Simulation summary

Formula & Symmetry & Case & Theory & Remark & Result \\
\hline
rhodium interstitial in amorphous Ge$_{2}$As$_{3}$Se$_{5}$ & - & defect charge +1, ensemble average over cells & DFT (r2SCAN) & a learned potential made the glass; the guest binds to a flaw of the glass in some cells & Bader charge of Rh in the initial state of the migration -0.04 e; net spin moment at the initial site of the migration path 0.0 μB; nearest-neighbor distance of Rh in the initial state of migration 2.35 angstrom; lattice strain energy of the amorphous network before the migration jump 1.69 eV \\
titanium diboride & P6/mmm & rhodium diffusion via vacancies, replacing titanium, with a titanium-site vacancy as its partner & DFT (r2SCAN) & - & QTAIM charge of Rh in the ground-state configuration 0.13 e; μ(Rh) in the lowest-energy state 0 μB; defect-induced volume change upon relaxation, lowest-energy state -1.4 Å3; shortest Rh-B distance in the lowest-energy state 2.33 angstrom; shortest Rh-Ti distance in the lowest-energy state 2.99 angstrom \\
zincblende gallium arsenide & - & rhodium on the gallium site (RhGa), charge +2, atom: Rh with 4 As at 2.37 to 2.38 Å, part of the defect & DFT (r2SCAN) & - & QTAIM atomic charge of Rh in the ground state -0.11 e \\
dinickel silicide & Pnma & rhodium diffusing interstitially, lattice parameters b < a < c & DFT (r2SCAN) & - & QTAIM charge of Rh in the ground-state configuration -0.59 e; μ(Rh) in the lowest-energy state 0 μB; defect-induced volume change upon relaxation, lowest-energy state 21.5 Å3; shortest Rh-Si distance in the lowest-energy state 2.37 angstrom; shortest Rh-Ni distance in the lowest-energy state 2.65 angstrom \\